With PET-OMat-S (machine-learned potential), we obtain for D019 Fe3Ga (biaxial ε_∥ = +0.8%, (10-10) plane) an elastic strain energy of 1.074 meV per atom and a mean biaxial stress (tension positive) of 1.685 GPa. Calculations on ordered AlP0.5Sb0.5 (P-4m2, No. 115) with r2SCAN meta-GGA yield a computed lowest direct band-gap energy E_dir of 0.943 eV. Calculations on VW (Pm-3m, No. 221) with PET-OMAD-S (machine-learned potential) yield a ΔE_f of -0.09 eV per atom. Calculations on Mo4Al3Pt (Cmm2) with DFT (PBEsol) yield a ΔE_f of -0.22 eV per atom. With optPBE-vdW, we obtain for Ti2AlSiGe (Imm2, No. 44) a ΔE_f of -0.45 eV per atom. With DFT (PBEsol), we obtain for ordered InP0.8Sb0.2 (I-4, No. 82) a CBM effective mass of 0.03 m_0. Calculations on LiIrSe2 (P-3m1, No. 164) with SevenNet-l3i5 (machine-learned potential) yield a C44 of 9.69 GPa, a VRH Poisson's ratio of 0.339, a polycrystalline longitudinal sound velocity of 3.080 km s⁻¹, a transverse sound velocity v_t of the polycrystalline aggregate of 1.520 km s⁻¹ and a θ_D from the mean sound velocity of 190.0 K. Calculations on ordered ZnTe0.75Se0.25 (Amm2, No. 38) with r²SCAN+D3(BJ)-ATM yield a ΔE_f of -0.54 eV per atom.